DFT results

r2SCAN meta-GGA predicts that a Zn atom (bonded to 4 O; 3.56 Å from the defect) at an O vacancy (charge +2; the missing O was bonded to 1 In, 1 Ga and 1 Zn; nearest metals In at 2.6 Å, Zn at 2.7 Å, Zn at 2.8 Å, Ga at 2.9 Å and In at 3.1 Å) in amorphous phase of InGaZnO4 (270 K/ps quench) (remark: such values missed their lab check; a learned potential made the glass; includes a lasting rearrangement of the glass) has a C_Q(⁶⁷Zn) of -19.7 MHz and an electric field gradient asymmetry parameter of 0.72.